Simulation summary

Calculations on Cl–Si bond cleavage in adsorbed SiCl on Rh(211), leaving Cl* and Si* with harmonic transition-state theory on optB88-vdW//rev-vdW-DF2 (remark: the same calculation in rev-vdW-DF2 missed its lab check on barriers) yield a log10 of the forward rate constant in s⁻¹ (200 °C) of 7.2, a log10 of the forward rate constant in s⁻¹ (300 °C) of 8.1, a log10 of the forward rate constant in s⁻¹ (400 °C) of 8.8 and a log10 of the backward rate constant in s⁻¹ (300 °C, per site at unit coverages) of 4.8.

Calculations on the carbon-depositing step CH2C(C)CHC* → CH2CCHC* + C* on the (0001) face of ruthenium with harmonic transition-state theory on RPBE//rev-vdW-DF2 yield a log10 of the forward rate constant in s⁻¹ (200 °C) of -2.4, a log10 of the forward rate constant in s⁻¹ (300 °C) of 0.4, a log10 of the forward rate constant in s⁻¹ (400 °C) of 2.3 and a log10 of the backward rate constant in s⁻¹ (300 °C, per site at unit coverages) of 1.3.

Calculations on CH3CH* dissociation to CH2CH* + H* over ε-TaN(10-11) with N termination with harmonic transition-state theory on r²SCAN+rVV10//rev-vdW-DF2 (remark: the same calculation in rev-vdW-DF2 missed its lab check on barriers; the barrier may be too low, as DFT didn't follow the whole path) yield a log10 of the forward rate constant in s⁻¹ (200 °C) of 7.5, a log10 of the forward rate constant in s⁻¹ (300 °C) of 8.4, a log10 of the forward rate constant in s⁻¹ (400 °C) of 9.1 and a log10 of the backward rate constant in s⁻¹ (300 °C, per site at unit coverages) of 0.8.

With harmonic transition-state theory on RPBE//rev-vdW-DF2, we obtain for H atom transfer from adsorbed HCHO to the Si-terminated NbSi2(10-12) surface, leaving HCO* (remark: the surface itself rearranges) a log10 of the forward rate constant in s⁻¹ (200 °C) of 2.7, a log10 of the forward rate constant in s⁻¹ (300 °C) of 4.6, a log10 of the forward rate constant in s⁻¹ (400 °C) of 5.9, a log10 of the backward rate constant in s⁻¹ (300 °C, per site at unit coverages) of 6.4 and a log10 of the reaction probability per collision from the gas (300 °C) of -4.1.

Calculations on the reaction Co(CH2CHCH2)* → Co* + CH2CHCH2* on Co/Si-terminated CoSi(100) with harmonic transition-state theory on optB88-vdW//rev-vdW-DF2 (remark: the same calculation in rev-vdW-DF2 missed its lab check on barriers; DFT didn't follow the whole path) yield a log10 of the forward rate constant in s⁻¹ (200 °C) of 0.5, a log10 of the forward rate constant in s⁻¹ (300 °C) of 2.6, a log10 of the forward rate constant in s⁻¹ (400 °C) of 4.1 and a log10 of the backward rate constant in s⁻¹ (300 °C, per site at unit coverages) of 7.7.

With harmonic transition-state theory on rev-vdW-DF2, we obtain for the reaction Ta(CH3O)* → Ta* + CH3O* on Al-terminated Al3Ta(110) (remark: this method missed its lab check on barriers) a log10 of the forward rate constant in s⁻¹ (200 °C) of 1.3, a log10 of the forward rate constant in s⁻¹ (300 °C) of 3.1, a log10 of the forward rate constant in s⁻¹ (400 °C) of 4.4 and a log10 of the backward rate constant in s⁻¹ (300 °C, per site at unit coverages) of 8.9.

Calculations on the reaction Ni(Me-amd)* → Ni(CH3NC(CH3)NCH2)* + H* on Ni-terminated δ-Ni2Si(100) (axes b < a < c) (Me-amd: N,N'-dimethylacetamidinate) with harmonic transition-state theory on rev-vdW-DF2 (remark: this method missed its lab check on barriers; the barrier may be too low, as DFT didn't follow the whole path) yield a log10 of the forward rate constant in s⁻¹ (200 °C) of 5.6, a log10 of the forward rate constant in s⁻¹ (300 °C) of 6.8, a log10 of the forward rate constant in s⁻¹ (400 °C) of 7.8 and a log10 of the backward rate constant in s⁻¹ (300 °C, per site at unit coverages) of 8.1.

Calculations on the dissociation of C2H6* into C2H5* and H* on the Si-terminated TiSi(210) surface (lattice parameters b < c < a) with harmonic transition-state theory on r²SCAN+rVV10//rev-vdW-DF2 (remark: the same calculation in rev-vdW-DF2 missed its lab check on barriers) yield a log10 of the forward rate constant in s⁻¹ (200 °C) of 1.3, a log10 of the forward rate constant in s⁻¹ (300 °C) of 3.2, a log10 of the forward rate constant in s⁻¹ (400 °C) of 4.5, a log10 of the backward rate constant in s⁻¹ (300 °C, per site at unit coverages) of 7.7 and a log10 of the reaction probability per collision from the gas (300 °C) of -8.4.

Calculations on CNH* → NH* + C* on Al/Co-terminated CoAl(110) with harmonic transition-state theory on r²SCAN+rVV10//rev-vdW-DF2 (remark: the same calculation in rev-vdW-DF2 missed its lab check on barriers; the slab's lower magnetic state isn't used) yield a log10 of the forward rate constant in s⁻¹ (200 °C) of -0.2, a log10 of the forward rate constant in s⁻¹ (300 °C) of 1.9, a log10 of the forward rate constant in s⁻¹ (400 °C) of 3.4 and a log10 of the backward rate constant in s⁻¹ (300 °C, per site at unit coverages) of 0.7.

Calculations on the decomposition of adsorbed SiI3OC(CH3)(CHC(CH3)(O)) to adsorbed SiI2OC(CH3)(CHC(CH3)(O)) and an adsorbed iodine atom on the silicon-terminated (011) surface of PtSi (indexed with b < a < c) with harmonic transition-state theory on optB88-vdW//rev-vdW-DF2 (remark: the same calculation in rev-vdW-DF2 missed its lab check on barriers; a lower, chelated state may have been missed; the barrier may be too low, as DFT didn't follow the whole path) yield a log10 of the forward rate constant in s⁻¹ (200 °C) of 11.8, a log10 of the forward rate constant in s⁻¹ (300 °C) of 12.0 and a log10 of the forward rate constant in s⁻¹ (400 °C) of 12.2.

With harmonic transition-state theory on r²SCAN+rVV10//rev-vdW-DF2, we obtain for the surface step CH2CHCCH2* + O* → CH2CHCCH* + OH* on the (110) face of molybdenum (remark: the same calculation in rev-vdW-DF2 missed its lab check on barriers; a lower path, on which other bonds change too, may exist) a log10 of the forward rate constant in s⁻¹ (200 °C, per site at unit coverages) of -2.3, a log10 of the forward rate constant in s⁻¹ (300 °C, per site at unit coverages) of 0.5, a log10 of the forward rate constant in s⁻¹ (400 °C, per site at unit coverages) of 2.4 and a log10 of the backward rate constant in s⁻¹ (300 °C, per site at unit coverages) of 3.5.

Calculations on the surface reaction Al(acac)I2(ads) → AlI2(ads) + acac(ads) on Al3Sc(111) with Al/Sc termination (acac: acetylacetonate) with harmonic transition-state theory on r²SCAN+rVV10//rev-vdW-DF2 (remark: the same calculation in rev-vdW-DF2 missed its lab check on barriers) yield a log10 of the forward rate constant in s⁻¹ (200 °C) of 4.8, a log10 of the forward rate constant in s⁻¹ (300 °C) of 6.4, a log10 of the forward rate constant in s⁻¹ (400 °C) of 7.5, a log10 of the backward rate constant in s⁻¹ (300 °C, per site at unit coverages) of 9.2 and a log10 of the reaction probability per collision from the gas (300 °C) of 0.0.

Calculations on the reaction SiI2OH* → SiIOH* + I* on Si-terminated tetragonal WSi2(112) with harmonic transition-state theory on rev-vdW-DF2 (remark: this method missed its lab check on barriers; the saddle has no imaginary mode on a rigid slab) yield a log10 of the forward rate constant in s⁻¹ (200 °C) of 12.1, a log10 of the forward rate constant in s⁻¹ (300 °C) of 12.2, a log10 of the forward rate constant in s⁻¹ (400 °C) of 12.2 and a log10 of the backward rate constant in s⁻¹ (300 °C, per site at unit coverages) of 9.5.

Calculations on CH3CH2OH* → CH3CH2O* + H* on Cu(111) with harmonic transition-state theory on optB88-vdW//rev-vdW-DF2 (remark: the same calculation in rev-vdW-DF2 missed its lab check on barriers) yield a log10 of the forward rate constant in s⁻¹ (200 °C) of 2.3, a log10 of the forward rate constant in s⁻¹ (300 °C) of 4.2, a log10 of the forward rate constant in s⁻¹ (400 °C) of 5.5, a log10 of the backward rate constant in s⁻¹ (300 °C, per site at unit coverages) of 3.6 and a log10 of the reaction probability per collision from the gas (300 °C) of -7.3.

Calculations on the reaction MoF5* + SiCl3* → MoF4* + SiCl3F* on Si-terminated hexagonal MoSi2(10-11) with harmonic transition-state theory on RPBE//rev-vdW-DF2 (remark: the surface itself rearranges; further bonds break past the saddle) yield a log10 of the forward rate constant in s⁻¹ (200 °C, per site at unit coverages) of -0.5, a log10 of the forward rate constant in s⁻¹ (300 °C, per site at unit coverages) of 1.9, a log10 of the forward rate constant in s⁻¹ (400 °C, per site at unit coverages) of 3.7 and a log10 of the backward rate constant in s⁻¹ (300 °C, per site at unit coverages) of -3.8.

With harmonic transition-state theory on RPBE//rev-vdW-DF2, we obtain for the reaction SiCl3* → SiCl2* + Cl* on Si-terminated C49-TiSi2(021) (axes a < c < b) a log10 of the forward rate constant in s⁻¹ (200 °C) of 8.1, a log10 of the forward rate constant in s⁻¹ (300 °C) of 8.9, a log10 of the forward rate constant in s⁻¹ (400 °C) of 9.4 and a log10 of the backward rate constant in s⁻¹ (300 °C, per site at unit coverages) of 4.9.